Calculated properties

According to r2SCAN with HSE06 band edges, a vanadium antisite on the Mg site in bismuth magnesium vanadium oxide (BiMgVO5) (P2_1/c, No. 14) (growth conditions giving the lowest defect formation energy) (remark: further charges may be stable) has a formation energy with Fermi level in mid gap of -0.32 eV.

At the r2SCAN with HSE06 band edges level, interstitial Zn (Zn_i) in zinc tin fluoride (ZnSnF6) (R-3, No. 148) (growth conditions giving the lowest defect formation energy) (remark: further charges may be stable) shows a formation energy with Fermi level in mid gap of -1.07 eV.

At the r2SCAN with HSE06 band edges level, Dy on Nb's site in DyNbO4 (I41/a) (in the growth that favours it most) shows a formation energy with Fermi level in mid gap of 0.23 eV.

At the r2SCAN with HSE06 band edges level, a substitutional Mn impurity at the Mo site (Mn_Mo) in alpha-Bi2Mo3O12 (Wyckoff site 4e at 0.26, 0.13, 0.8, growth conditions giving the lowest defect formation energy) shows a formation energy with Fermi level in mid gap of 2.21 eV.